tetragonal Ta₄N₃ (I4/mmm), Rh_N, vacancy-ordered rock-salt structure, the lowest of the inequivalent sites by PBEsol on r²SCAN geometries (remark: not checked against measurements) → solution energy of Rh relative to bulk Rh and N₂ 6.96 eV
La-doped polar orthorhombic HfO₂ (Pca2₁) with La on 12.5% of cation sites and charge-compensating vacancies on 3.12% of O sites, (001) film at +2% biaxial strain, one quasi-random Hf28La4O62 cell, uniform polarization reversal with oxygen crossing the cation planes, through Pbcm by r²SCAN+rVV10 (remark: the polar phase is strongly distorted; includes an atom's hop to another site) → mean anion displacement between the two polarization states, relative to the cations 0.864 Å, path-averaged dynamical charge of the anion -2.04 e
reaction Ni(CO)4* → Ni(CO)3* + CO* on Ni-terminated δ-Ni2Si(100) (axes b < a < c) precovered with 7.6 H per nm², 1.05 nm² cell by harmonic transition-state theory on r²SCAN+rVV10//rev-vdW-DF2 (remark: the same calculation in rev-vdW-DF2 missed its lab check on clean surfaces' barriers; the barrier may be too high, as the path starts above the reactants' lowest state; the layer rearranges into a higher form than its reference, and a lower one may exist; may be too fast, as any rise to the separated fragments isn't counted) → log10(sr) at 300 °C, with sr the reactive sticking coefficient without blocking by the layer 0.0
otherwise adsorbate-free GaP(110) surface, reaction C2H5* → H* + C2H4(g) (β-hydride elimination; the group's β H atom goes to a surface P atom that is bonded to its site) at two bonded surface atoms (Ga-C2H5 and bare P), 1.25 nm² cell by r²SCAN+rVV10 (remark: not checked against measurements) → barrier height 1.12 eV, reverse barrier from the adsorbed products 0.50 eV, overall energy barrier including desorption (largest rise from any state to a later one) 1.20 eV
rutile-structured TiO₂ with 2 yttrium substituted for titanium and 1 missing oxygen atom per 8 formula units, lowest arrangement found, (101) film clamped to the lattice of MoO2, space group P1, the ideal rutile cell's axes by DFT (LDA) (remark: not checked against measurements; the film keeps a shear from its dopants' order; undoped rutile TiO2 comes out much too soft; includes local shifts around the defects) → ionic polarization calculated from formal charges 9.5 μC cm⁻²
amorphous oxide of In and Ga in the atomic ratio 1:5, Ga atom (bonded to 4 O; 3.89 Å from the defect) at interstitial H (charge +1; as a hydroxyl; nearest metals Ga at 2.3 Å, Ga at 2.6 Å, Ga at 2.8 Å, Ga at 2.8 Å and Ga at 2.8 Å) by DFT-r2SCAN (remark: not checked against measurements; a learned potential made the glass; without the cell's charged background, about 0.2 eV higher per unit of positive charge; with the core hole its sign may differ) → Ga 1s XPS binding energy shift (initial-state approximation) referenced to the mean of all Ga sites in the defect-free film 0.08 eV, initial-state ΔBE(Ga 1s) vs. the same atom without the defect 0.38 eV
V_In close to the interface of HfO₂ and In-terminated InAs(001), 1.0 Å into the InAs from interface 2, the lower cation-terminated (001) face of InAs against HfO2, at a site bonded to 2 As + 2 O by DFT-HSE06 (remark: one site in one model; one charge is only metastable; the defect moves or rebonds away from this site; includes a wider rearrangement of the stack; this method missed its lab check) → thermodynamic charge-state transition energy (-1/-2) from the valence band top of InAs 1.78 eV, trap depth below the InAs conduction band edge, -1/-2 transition -1.54 eV, defect level (-1/-2) above EV of a-HfO₂ 3.93 eV, thermodynamic transition level (-1/-2), energy below the conduction band minimum of amorphous HfO₂ 1.62 eV, thermodynamic charge-state transition energy (-1/-3) from the valence band top of InAs 1.17 eV, trap depth below the InAs conduction band edge, -1/-3 transition -0.92 eV
the aqueous reaction H2O + C6H10O3Si2 (SMILES O[Si](O)(O[SiH3])c1ccccc1) → SiH3(OH) + C6H8O3Si (SMILES O[Si](O)(O)c1ccccc1), undissociated molecules at 1 mol/L in pure water, no explicit solvent by LC-ωPBE-D3(BJ)/SMD//B3LYP-D4 (remark: checked against only a few measurements) → ΔG_rxn at 25 °C 8.6 kJ mol⁻¹
a Ge dangling bond (backed by three Ge) near the interface of GeO2 on Ge(111), 0.9 Å into the Ge from interface 2, total charge 0, reaction: Ge• + H2 → Ge-H + H by HISS (remark: one path at one site in one model; not checked against measurements) → reaction energy from isolated reactants to isolated products 1.34 eV
bare Rh(111) surface, O atom (in Cl2MoO; bonded to Mo, and to Rh of the surface) of reacted MoOCl4 (split into Cl2MoO (on Rh) and 2 × Cl (on Rh)), coverage 1.01 per nm² by r²SCAN ΔSCF on r²SCAN+rVV10 geometries (remark: its lab check passed, but had no case like this; other products may be lower) → BE(O 1s) relative to the Fermi edge with single-line experimental calibration 530.25 eV
wurtzite zinc(II) oxide, Tc dopant on a Zn site, charge +3, spin 1, about C3v symmetry, nucleus: Zn with 4 O at 1.95 to 2.09 Å, 3.45 Å from the atom with the most spin, mean of 3 alike by r²SCAN on HSE06 geometries (remark: the isotropic part lacks core polarization) → isotropic hyperfine coupling constant of ⁶⁷Zn 4.21 MHz, b(⁶⁷Zn) (hyperfine convention A∥ = a + 2b) 0.46 MHz
Al(CH₃)F₂* → AlF₂* + CH₃* on Al/Ru-terminated RuAl(110) by r²SCAN+rVV10//rev-vdW-DF2 (remark: the same calculation in rev-vdW-DF2 missed its lab check; the slab's lower magnetic state isn't used) → energy barrier for the surface reaction from the adsorbed initial state 0.02 eV, transition-state energy relative to the gas-phase reactant -1.98 eV